Simulation summary

According to PET-MAD-S 1.6 (machine-learned potential), tetragonal W2Ru6AlGa3 in I4mm has an energy of formation of -0.33 eV per atom.